Nb2RuPd5 in No. 55, neutral Pd vacancy (V(Pd)) (site 2 of 3), cell size N_atoms = 32 by HSE -> density of states within about 0.4 eV of the Fermi level 0.441 states/eV per atom
V5Pd in No. 12 by HSE -> density of states within about 0.4 eV of the Fermi level 0.653 states/eV per atom
TiRh2Ni in No. 123, neutral Ni vacancy (V(Ni)), cell size N_atoms = 32 by r²SCAN -> density of states within about 0.4 eV of the Fermi level 0.909 states/eV per atom
Mg3Ni2Ga in No. 227 by DFT-LDA -> density of states within about 0.4 eV of the Fermi level 0.450 states/eV per atom
DyNi4Cd in No. 216 by r²SCAN (remark: not the ground state) -> density of states within about 0.4 eV of the Fermi level 1.362 states/eV per atom, spin polarisation near the Fermi level -59.52 %, largest spin moment on one atom 4.672 μB
TaPdCu4 in No. 216, neutral Pd-on-Ta antisite defect (Pd(Ta)), cell size N_atoms = 24 by r²SCAN -> density of states within about 0.4 eV of the Fermi level 0.445 states/eV per atom
SrCaInN in No. 63, Ba substituting for Ca (Ba(Ca)), 1 out of 8 by r²SCAN -> density of states within about 0.4 eV of the Fermi level 0.326 states/eV per atom
Ba2RhPdGa in No. 129, Rb substituting for Ba (Rb(Ba)) (10-fold site), with 12.5% rubidium by HISS -> density of states within about 0.4 eV of the Fermi level 0.377 states/eV per atom
MnFe3PdNi in No. 6, Co substituting for Pd (Co(Pd)), 1 out of 6 by GGA-PBEsol (remark: doubtful) -> density of states within about 0.4 eV of the Fermi level 1.056 states/eV per atom, spin polarisation near the Fermi level -7.84 %
NiAu7 in No. 225, neutral Au vacancy (V(Au)) (next to 12 Au), cell size N_atoms = 32 by HSE (remark: doubtful: the average over energy may be far from the value at the Fermi level itself, and can even change the other way) -> density of states within about 0.4 eV of the Fermi level 0.315 states/eV per atom
La4AlSbSe2 in P2/m by r²SCAN -> density of states within about 0.4 eV of the Fermi level 0.503 states/eV per atom
YSc2Cu in No. 63 by vdW-DF2 -> density of states within about 0.4 eV of the Fermi level 1.222 states/eV per atom
TiFe4In in No. 216 by rVV10 (remark: doubtful) -> density of states within about 0.4 eV of the Fermi level 0.813 states/eV per atom, spin polarisation near the Fermi level -6.78 %, largest spin moment on one atom 1.828 μB
Ca2PdAu3In2 in No. 156, neutral Au vacancy (V(Au)) (next to 3 Au, 4 Ca, 3 In and 1 Pd), cell size N_atoms = 32 by r²SCAN -> density of states within about 0.4 eV of the Fermi level 0.431 states/eV per atom
MgY3Zn4 in No. 166 by GGA-PBEsol -> density of states within about 0.4 eV of the Fermi level 0.637 states/eV per atom
CaY3Ag4 in No. 123, neutral Y self-interstitial (Y(i)), cell size N_atoms = 32 by HISS -> density of states within about 0.4 eV of the Fermi level 0.543 states/eV per atom
TaNb7N5 in No. 38, neutral H interstitial (H(i)), cell size N_atoms = 26 by HSEsol -> density of states within about 0.4 eV of the Fermi level 0.435 states/eV per atom
ordered Sn0.5Ge0.5 in No. 115 by DFT-LDA -> density of states within about 0.4 eV of the Fermi level 0.101 states/eV per atom
Ca2RuCuZn6 in No. 12 by r²SCAN -> density of states within about 0.4 eV of the Fermi level 0.399 states/eV per atom
Au7Ag2 in P-31m by r²SCAN -> density of states within about 0.4 eV of the Fermi level 0.264 states/eV per atom
α′-Ag3In in No. 221, Lu substituting for Ag (Lu(Ag)), 1 out of 24 by HSE (remark: doubtful) -> density of states within about 0.4 eV of the Fermi level 0.289 states/eV per atom
Hf6NO in R-3, neutral N vacancy, 32-atom cell by OFR2 -> density of states within about 0.4 eV of the Fermi level 0.515 states/eV per atom
Ba3ZrCr2O9 in No. 164, neutral H interstitial (H(i)), cell size N_atoms = 30 by r²SCAN -> density of states within about 0.4 eV of the Fermi level 0.304 states/eV per atom, spin polarisation near the Fermi level 99.98 %, net spin moment of the cell 9 μB, largest spin moment on one atom 2.099 μB
Hf2AlGe4 in P-4m2, Nb substituting for Hf, 1 in 8 by HSE -> density of states within about 0.4 eV of the Fermi level 0.212 states/eV per atom